1. (101) surface of α-cristobalite SiO2 with 4.9 Q³ silanols/nm², band of the Si-O stretch of OH bonded to Si (mixed with the motion of the slab's own bonds; the lower in wavenumber of 2 such; one mode per cell) at the reacting site before the step O-HfCl3* + H2O → O-HfCl2(OH)* + HCl (earlier: HfCl4 binds at O-H and loses Cl as HCl), simulation cell of 1.6 nm²: DFT (PBEsol) (remark: not checked against measurements) infrared intensity (per cell, field normal to the surface) 27 km/mol